Simulation summary

vdW-DF-C09 predicts that BaReO₃ (P6₃mc) has a ΔEf of -2.27 eV/atom. PET-MAD-S 1.6 (machine-learned potential) predicts that Ti₄AlN₃ (P6₃/mmc) (-2.4% uniaxial strain along [11-20]) has a strain energy per atom of 6.925 meV atom⁻¹ and an applied uniaxial stress (σ > 0 for tension) of -8.233 GPa. DFT (PBEsol) gives AuInO₂ (P6₃/mmc) a volume per atom of 14.7 Å3/atom. HSE06@PBE gives low-cristobalite aluminum orthophosphate a calculated electronic band gap of 7.49 eV. In the lab, AlPO4 (phase not stated) shows an optical gap of 8.1 eV. r2SCAN meta-GGA predicts that KPt2S3 (R-3m) (remark: doubtful: it includes the strain energy of another functional's geometry) has a ΔEf of -0.83 eV/atom. DFT (PBE) predicts that Ag₂PbGeSe₄ (I4̄) (+1% uniaxial strain along [110]) has a volume per atom of 29.8 Å3/atom. SCAN predicts that RuNiSi4 (R-3m) (at 6 GPa) has a calculated electronic band gap of 0.00 eV. MACE-MPA-0 (machine-learned potential) gives ZnSnPAs (P3m1) a minimum optical phonon frequency ω_min at the Γ point (imaginary modes negative) of 60.86 cm-1. DFT-LDA predicts that niobium disulphide (NbS₂) (P3̄m1) has a near-Fermi-level density of states (DOS, window half-width ≈ 0.2 eV) of 0.537 states/eV per atom and a mean Fermi velocity ⟨vF⟩ of 4.908 10⁵ m/s. DFT (PBE) gives NiCuAl (F4̄3m) a mass density of 5.708 g cm⁻³, a mean nearest-neighbour (NN) spacing of 2.416 Å, a unit-cell parameter a of 5.579 Å and a mean Ni-site bond distance (CN = 8) of 2.416 Å. r2SCAN+D3(BJ) predicts that WMoSe₃Te (P3m1) has a volume per atom of 21.7 Å3/atom. DFT-LDA gives NaSbTe2 (R-3m) (remark: doubtful) a reciprocal of the direction-averaged inverse hole effective mass of 0.468 m₀. DFT-LDA gives HfNb₂TiO₈ (Pm) (+2.4% uniaxial strain along [100]) a near-Fermi-level density of states (DOS, window half-width ≈ 0.4 eV) of 0.433 states/eV per atom. DFT (PBE) gives BePb2S2Se (P3m1) a volume per atom of 27.5 Å3/atom. vdW-DF-cx predicts that SrAl₂Se₄ (Cccm) has an effective mass of electrons of 0.21 m₀. r2SCAN meta-GGA gives W₃Ta₅ (P2/m) (+3% shear strain between [001] and [010]) a calculated electronic band gap of 0.00 eV.